First-principles data

bare NiAl(110), bis(ethylcyclopentadienyl)ruthenium adsorbed on a full inhibitor layer of aniline (bound by aniline → C6H6N* + ½ H2; 4.3 per nm²), less one molecule per cell,, 0.92 nm² cell; transition-state theory on rev-vdW-DF2//r2SCAN+rVV10 (remark: not checked against measurements; crowded by its periodic images; with estimated vibrations); Arrhenius activation energy of molecular desorption at 250 °C 0.66 eV; log10 of the molecular desorption rate constant in s⁻¹ at 150 °C 10.4; log10 of the molecular desorption rate constant in s⁻¹ at 250 °C 11.9; log10 of the molecular desorption rate constant in s⁻¹ at 350 °C 12.9
methyl-terminated amorphous SiO2 with residual OH (2.8 Si-CH3 and 1.4 OH per nm²), a model of SiOCH, reaction C4H11O3Si* + H2 → Si(nBu)(OH)3 + H* at a full inhibitor layer of butyltrihydroxysilane (bound by Si(nBu)(OH)3 → SiC4H11O3* + H*; 2.8 per nm²), 1.45 nm² cell, gas at 10 Pa; transition-state theory on r2SCAN+rVV10 (remark: this method missed its lab check on layers' densities and losses; one patch of a glass that a learned potential made; the slab may have a lower form); base-10 logarithm of the product desorption rate constant in s⁻¹ at 250 °C 10.1; log10 of the reactive sticking probability at 250 °C -27.2
amorphous WO3 with 4.1 OH per nm² (a model of tungsten's native oxide), carrying the product of MoO2(acac)2 → MoO2(acac)* + acac*, reaction MoO2(acac)* + H2 → MoHO2* + Hacac, 1.46 nm² cell, gas at 10 Pa; transition-state theory on optB88-vdW//r2SCAN+rVV10 (remark: not checked against measurements; one patch of a glass that a learned potential made; the precursor's own reaction is doubtful); Ea(from adsorbed state, 250 °C) in the Arrhenius rate law 1.15 eV; lg(k/s⁻¹) for the reaction starting from the adsorbed state, 250 °C -0.9; log10(k_rev/s⁻¹) at 250 °C 12.3; log10 of the reactive sticking probability at 250 °C -13.8
amorphous Si2N2O with surface coverages of 1.7 nm⁻² for NH2, 3.4 nm⁻² for OH and 3.4 nm⁻² for NH, reaction O-H* + Hf(NMe2)4 → O-Hf(NMe2)3* + HNMe2 (Hf(NMe2)4 = tetrakis(dimethylamido)hafnium) at a full inhibitor layer of (dimethylamino)trimethylsilane (bound by SiMe3(NMe2) + H* → SiC3H9* + C2H7N; 2.5 per nm²), less one molecule per cell,, 1.18 nm² cell; r2SCAN+rVV10 (remark: one patch of a glass that a learned potential made; the slab has a lower form); d(H–N) of the reacting pair at the TS 1.41 angstrom; d(Hf–O) of the reacting pair at the TS 2.50 angstrom; d(O–H) of the reacting pair at the TS 1.12 angstrom; d(Hf–N) of the reacting pair at the TS 2.16 angstrom
clean molybdenum (110) surface, reaction Si(NCO)4 → Si(NCO)3* + NCO* at a full inhibitor layer of butanethiol (bound by BuSH → C4H9S* + ½ H2; 5.9 per nm²), 1.54 nm² cell, gas at 10 Pa; transition-state theory on r2SCAN+rVV10 (remark: not checked against measurements; from a constrained structure, not a true saddle; the inhibitors move aside, over an unknown barrier; the top may be a constrained point on the way into the layer; with estimated vibrations); log10(net TOF / s⁻¹) at 150 °C, without competing reactions -35.6; log10(net TOF / s⁻¹) at 250 °C, without competing reactions -30.0; log10(net TOF / s⁻¹) at 350 °C, without competing reactions -26.2
bare CoSi2(111), ending in a Si-Co-Si trilayer, reaction MoCl5 → MoCl4* + Cl* at a full inhibitor layer of (dimethylamino)trimethylsilane (bound by SiMe3(NMe2) → SiC5H14N* + H*; 2.7 per nm²), 1.10 nm² cell, gas at 10 Pa; transition-state theory on optB88-vdW//r2SCAN+rVV10 (remark: not checked against measurements; from a constrained structure, not a true saddle; includes a rearrangement of the surface; other bonds change too; the adsorbed precursor is ionized, so this holds only at about one per cell; the inhibitors move aside, over an unknown barrier; the top may be a constrained point on the way into the layer; with estimated vibrations); Ea(from adsorbed state, 400 °C) in the Arrhenius rate law 0.66 eV; lg(k/s⁻¹) for the reaction starting from the adsorbed state, 400 °C 6.7; log₁₀ of the forward reaction rate per surface site (s⁻¹) at 400 °C, back reaction ignored 2.3
clean ruthenium (0001) surface, reaction Hf(NMe2)4 → C8H23HfN4* + H* (by C-H scission; Hf(NMe2)4 = tetrakis(dimethylamido)hafnium) at a full inhibitor layer of octylphosphonic acid (bound by OctPO3H2 → PC8H18O3* + ½ H2; 5.7 per nm²), 1.57 nm² cell, gas at 10 Pa; transition-state theory on rev-vdW-DF2//r2SCAN+rVV10 (remark: not checked against measurements; a structure isn't fully relaxed; a surface atom is drawn up, over an unknown barrier; from a constrained structure, not a true saddle; the final products' energy is unknown; with estimated vibrations); log10(net TOF / s⁻¹) at 150 °C, without competing reactions -118.1; log10(net TOF / s⁻¹) at 250 °C, without competing reactions -96.8; log10(net TOF / s⁻¹) at 350 °C, without competing reactions -82.3
uncovered cubic TaN(100) in a distorted form, reaction aniline → C6H6N* + H* (by C-H scission, on the surface's metal atoms), 1.54 nm² cell; rev-vdW-DF2//r2SCAN+rVV10 (remark: r2SCAN+rVV10 missed its lab check on barriers; a structure isn't fully relaxed; its electronic state is in doubt; the ideal slab's distortion is peculiar to this cell); energy barrier with respect to the adsorbed state 1.33 eV; ΔE‡ relative to the separated reactants -0.80 eV
a-Si3N4 with 4.3 NH2/nm² and 4.3 NH/nm², bis(N,N'-diisopropylacetamidinato)manganese adsorbed, 2.33 nm² cell, gas at 10 Pa; transition-state theory on optB88-vdW//r2SCAN+rVV10 (remark: not checked against measurements; one patch of a glass that a learned potential made; the adsorbed molecule has a nearly broken bond; the slab has a lower form); log10 θeq of the intact molecule at 250 °C, neglecting reactions -4.4
amorphous HfO2 with 6.7 OH/nm², reaction [C4H9S]* + GaMe3 → Me* + [C4H9S]GaMe2 (GaMe3 = trimethylgallium) at a full inhibitor layer of butanethiol (bound by BuSH + OH* → C4H9S* + H2O; 3.3 per nm²), 1.19 nm² cell; HSE06-D3(BJ)//r2SCAN+rVV10 (remark: not checked against measurements; one patch of a glass that a learned potential made); net reaction energy with reactants and products at infinite separation 0.90 eV
clean tungsten (110) surface, H2O adsorbed on a full inhibitor layer of octylphosphonic acid (bound by OctPO3H2 → PC8H18O3* + ½ H2; 5.4 per nm²), 1.48 nm² cell; transition-state theory on r2SCAN+rVV10 (remark: this method missed its lab check on layers' densities and losses); Arrhenius activation energy of molecular desorption at 250 °C 0.55 eV; log10 of the prefactor of molecular desorption in s⁻¹ at 250 °C 17.7; log10 of the molecular desorption rate constant in s⁻¹ at 150 °C 11.1; log10 of the molecular desorption rate constant in s⁻¹ at 250 °C 12.4
amorphous Al2O3 with 7.2 OH/nm², reaction O-H* + MoCl5 → O-MoCl4* + HCl at a full inhibitor layer of phenylphosphonic acid (bound by PhPO3H2 + OH* → PC6H6O3* + H2O; 3.6 per nm²), less one molecule per cell,, 1.11 nm² cell, gas at 10 Pa; transition-state theory on optB88-vdW//r2SCAN+rVV10 (remark: not checked against measurements; one patch of a glass that a learned potential made; the slab has a lower form; with estimated vibrations); Ea(from adsorbed state, 400 °C) in the Arrhenius rate law 1.25 eV; lg(k/s⁻¹) for the reaction starting from the adsorbed state, 400 °C 3.8; log10(k_rev/s⁻¹) at 400 °C 12.4; log10 of the reactive sticking probability at 400 °C -6.5
clean copper (111) surface, reaction Si(NCO)4 → Si(NCO)3* + NCO* at a full inhibitor layer of butanethiol (bound by BuSH → C4H9S* + ½ H2; 6.1 per nm²), less one molecule per cell,, 1.48 nm² cell, gas at 10 Pa; transition-state theory on r2SCAN+rVV10 (remark: not checked against measurements; a higher saddle may lie on the way; from a constrained structure, not a true saddle; the product can fall back, so it assumes a further step that takes 1 s; with estimated vibrations); log10(net TOF / s⁻¹) at 150 °C, without competing reactions -25.1; log10(net TOF / s⁻¹) at 250 °C, without competing reactions -22.9; log10(net TOF / s⁻¹) at 350 °C, without competing reactions -21.5
Co native oxide surface model: wurtzite CoO(0001), 5.7 OH/nm², all bridging, reaction O-H* + HfCl4 → O-HfCl3* + HCl at a full inhibitor layer of (dimethylamino)trimethylsilane (bound by SiMe3(NMe2) + H* → SiC3H9* + C2H7N; 2.8 per nm²), 1.40 nm² cell; HSE06-D3(BJ)//r2SCAN+rVV10 (remark: not checked against measurements; other bonds change too; the inhibitors move aside, over an unknown barrier); net reaction energy with reactants and products at infinite separation -0.29 eV
(2×1)-reconstructed Si(100) with each dimer capped by one OH and one H (OH groups all on the same side of the row), MoCl5 adsorbed on a full inhibitor layer of (dimethylamino)trimethylsilane (bound by SiMe3(NMe2) + H* → SiC3H9* + C2H7N; 3.4 per nm²), less one molecule per cell,, 1.18 nm² cell; r2SCAN+rVV10 (remark: an electron may have moved between the precursor and the surface); minimum interatomic distance between Cl of the adsorbed molecule and H of the substrate surface 2.10 angstrom; vertical distance of the precursor's Mo above the undisturbed layer's highest heavy atom 0.5 angstrom
bare Pt(111), reaction C2H5O* + H2O → EtOH + OH* at a full inhibitor layer of ethanol (bound by EtOH → C2H5O* + ½ H2; 4.2 per nm²), 1.67 nm² cell, gas at 10 Pa; transition-state theory on optB88-vdW//r2SCAN+rVV10 (remark: r2SCAN+rVV10 missed its lab check on layers' densities and losses; other bonds change too; the loss may only thin the layer); log10(net TOF / s⁻¹) at 150 °C, without competing reactions -6.8; log10(net TOF / s⁻¹) at 250 °C, without competing reactions -5.2; log10(net TOF / s⁻¹) at 350 °C, without competing reactions -4.1; log10(net TOF / s⁻¹) at 450 °C, without competing reactions -3.3
bare TiN(100), H2 adsorbed on a full inhibitor layer of trichloro(propyl)silane (bound by Si(nPr)Cl3 → SiC3H7Cl2* + Cl*; 1.7 per nm²), 1.78 nm² cell; transition-state theory on optB88-vdW//r2SCAN+rVV10 (remark: r2SCAN+rVV10 missed its lab check on layers' densities and losses); Arrhenius activation energy of molecular desorption at 250 °C 0.18 eV; log10 of the molecular desorption rate constant in s⁻¹ at 150 °C 12.5; log10 of the molecular desorption rate constant in s⁻¹ at 250 °C 12.9
Cu2O(100) with 5.6 bridging OH per nm² (a model of copper's native oxide), carrying the product of Ru(C6H6)(chd) → C12H13Ru* + H* (by C-H scission, and then H2O leaves to the gas, taking the surface's OH with it), H2 adsorbed, 1.43 nm² cell, gas at 10 Pa; transition-state theory on r2SCAN+rVV10 (remark: not checked against measurements; the precursor's own reaction is doubtful); log10 θeq of the intact molecule at 250 °C, neglecting reactions -7.9
amorphous Ta2O5 (4.7 OH·nm⁻²) following chemisorption of Ru(chd)(CO)3 as Ru(chd)(CO)2* + CO, reaction Ru(chd)(CO)2* + H2 → Ru(chd)(CO)(H2)* + CO, 1.27 nm² cell; r2SCAN+rVV10 (remark: one patch of a glass that a learned potential made; the precursor's own reaction is doubtful; the slab has a lower form); Ru–H separation at the saddle point for the bond that forms 2.23 angstrom; Ru–C separation at the saddle point for the bond that breaks 3.54 angstrom; lower limit of the transition-state imaginary frequency 103 cm⁻¹
hydroxylated monoclinic ZrO2(-111), with 4.5 bridging OH per nm², carrying the product of O-H* + MoCp2H2 → O-MoH2(C5H5)* + CpH, reaction MoH2(C5H5)* + H2 → MoH3* + CpH, 1.33 nm² cell; r2SCAN+rVV10 (remark: not checked against measurements); reaction energy to the adsorbed products, relative to the separated reactants 0.11 eV; net reaction energy with reactants and products at infinite separation 1.74 eV; reaction energy for desorption of the gaseous product 1.63 eV
amorphous MoO3 with 4.1 OH per nm² (a model of molybdenum's native oxide), carrying the product of Ru(dmbd)(CO)3 → Ru(dmbd)(CO)2* + CO, reaction Ru(dmbd)(CO)2* + H2 → RuH(CO)2(dmbd·H)*, 1.46 nm² cell, gas at 10 Pa; transition-state theory on optB88-vdW//r2SCAN+rVV10 (remark: not checked against measurements; from a constrained structure, not a true saddle; its electronic state is in doubt; one patch of a glass that a learned potential made; the precursor's own reaction is doubtful; the product can fall back, so it assumes a further step that takes 1 s; with estimated vibrations); log10(net TOF / s⁻¹) at 150 °C, without competing reactions -8.4; log10(net TOF / s⁻¹) at 250 °C, without competing reactions -8.8; log10(net TOF / s⁻¹) at 350 °C, without competing reactions -9.1; log10(net TOF / s⁻¹) at 450 °C, without competing reactions -9.3
disordered RuO2 on Ru(0001) with an OH density of 3.8 nm⁻² (ruthenium native-oxide model), reaction [C5H5N]* + Ru(tmm)(CO)3 → [C5H5N]Ru(tmm)(CO)2* + CO (Ru(tmm)(CO)3 = tricarbonyl(trimethylenemethane)ruthenium) at a full inhibitor layer of pyridine (bound by pyridine → pyridine*; 1.9 per nm²), 1.57 nm² cell, gas at 10 Pa; transition-state theory on optB88-vdW//r2SCAN+rVV10 (remark: not checked against measurements; an upper limit; from a constrained structure, not a true saddle; its electronic state is in doubt; one patch of a glass that a learned potential made; other bonds change too; the reference layer relaxed to a lower form; the true top may be higher; with estimated vibrations); lg(k/s⁻¹) for the reaction starting from the adsorbed state, 250 °C -14.1
clean rhodium (111) surface, tricarbonyl(trimethylenemethane)ruthenium adsorbed on a full inhibitor layer of aniline (bound by aniline → C6H6N* + ½ H2; 3.0 per nm²), less one molecule per cell,, 0.99 nm² cell; rev-vdW-DF2//r2SCAN+rVV10 (remark: not checked against measurements; its electronic state is in doubt; r2SCAN+rVV10's magnetism here may be an artefact); molecular adsorption energy (negative if bound) -0.64 eV
AlN(0001), with NH2 on three in four of the top Al atoms and NH3 on the rest, carrying the product of N-H* + MoOF4 → N-MoOF3* + HF, reaction MoOF3* + H2 → MoHF3(OH)*, 1.00 nm² cell, gas at 10 Pa; transition-state theory on HSE06-D3(BJ)//r2SCAN+rVV10 (remark: not checked against measurements; the adsorbed and transition states count from slightly different forms of the surface; the polar slab has an unscreened field; the precursor's own reaction is doubtful; the reference surface relaxed to a lower form; with estimated vibrations); lg(k/s⁻¹) for the reaction starting from the adsorbed state, 250 °C -8.1